RbNdSe2 [R-3m], electrons; r2SCAN + SOC; Seebeck coefficient (1e+18 cm⁻³ doping, 900 K): -679 uV/K; Seebeck coefficient (1e+19 cm⁻³ doping, 900 K): -481 uV/K; Seebeck coefficient (1e+20 cm⁻³ doping, 900 K): -286 uV/K; Seebeck coefficient (1e+21 cm⁻³ doping, 900 K): -118 uV/K
Ba3BP3O12 [Ibca]; r²SCAN; average frequency weighted by the Ba partial VDOS: 94 cm^-1; average frequency weighted by the B partial VDOS: 863 cm^-1; average frequency weighted by the P partial VDOS: 640 cm^-1; average frequency weighted by the O partial VDOS: 508 cm^-1
Fe(TeO3)F [P21/c], at 600 K; r2SCAN+U; third-order anharmonic force in classically sampled thermal configurations as a percent of the harmonic force: 22; Γ_4ph as a percentage of Γ_total for heat-carrying phonons: 10; percent of lattice heat conduction due to interband phonon tunneling: 21
TiW7 [P4/mmm, tetragonal]; r²SCAN; 1D u_rms(Ti) at 298 K: 0.053 Å; 1D u_rms(W) at 298 K: 0.047 Å
Co10Ge3O16 [R-3m, rhombohedral]; r2SCAN+U; maximum phonon wavenumber: 746 cm^-1; DOS-weighted average phonon frequency ωav: 350 cm^-1; Debye temperature from the mean lattice vibrational frequency: 672 K; width of the widest forbidden frequency range between phonon bands: 22 cm^-1; zero-point energy (ZPE): 65.2 meV/atom; specific heat cv at 298 K: 0.528 J/(g K)
CaTiO3 [P21/c], at 600 K; r²SCAN; median mean free path of heat-carrying phonons: 9.0 nm; median vg (heat carriers): 3.3 km s⁻¹; κ-weighted median phonon relaxation time: 2.5 ps
Er2SiO5 [P21/c]; r²SCAN; vib. free energy (50 K): 75 meV/atom; vib. free energy (100 K): 74 meV/atom; vib. free energy (200 K): 65 meV/atom; vib. free energy (298 K): 48 meV/atom; vib. free energy (600 K): -35 meV/atom; vib. free energy (1000 K): -200 meV/atom
NiPdPt2O6 [Cmmm, orthorhombic]; r2SCAN+U; energy above hull (E_hull): 0.0 meV/atom; crystal density: 9.75 g/cc; DFT+SOC formation energy: -0.850 eV atom⁻¹